{"formula": "orthorhombic SnGeSi2O8", "sg": "Cmm2, no. 35", "xc": "HSE06@PBE", "calculated band gap E_g [eV]": 4.47}
{"formula": "orthorhombic Nb4CN3", "sg": "Cmmm, no. 65", "case": "+4.5% shear, axes [001] and [100]", "xc": "DFT-PBEsol", "calculated band gap E_g [eV]": 0.00}